| compound | symmetry | theory | remark | net moment [μB/atom] |
|---|---|---|---|---|
| anti-K2NiF4-type Sr4Sb2O | - | r²SCAN+rVV10 | - | 0.00 |
| half-Heusler MgLiAs | - | r²SCAN+rVV10 | - | 0.00 |
| CuAsS2 | Pnma | DFT (r2SCAN) | - | 0.00 |
| o-hafnia | Pca2_1 | r²SCAN+rVV10 | - | 0.00 |
| IrCoSr3O6 | R-3c | DFT (r2SCAN) | the magnetic order is undecided | 0.36 |
| VGaO3 | R-3 | r²SCAN+U | - | 0.00 |
| PbSbO2I | I4mm | HSE06+D3 | - | 0.00 |
| CoTa8 | I4/mmm | r²SCAN+rVV10 | the magnetic order is undecided | 0.04 |
| Pd4Fe3 | I4/mmm | DFT (r2SCAN) | - | 1.55 |
| InBiS3 | Pnma | r²SCAN+rVV10 | - | 0.00 |
| BaRb2O2 | P-3m1 | r²SCAN+rVV10 | - | 0.00 |
| V5Ge | Cmmm | DFT (r2SCAN) | - | 0.00 |
| SnZnCu2Se2S2 | C2 | DFT (r2SCAN) | - | 0.00 |
| Cr4SiS8 | F-43m | DFT (r2SCAN) | - | 0.00 |
| Sc2YN3 | Immm | DFT (r2SCAN) | - | 0.00 |
| Mn3LiO6 | Cm | DFT (r2SCAN) | - | 0.00 |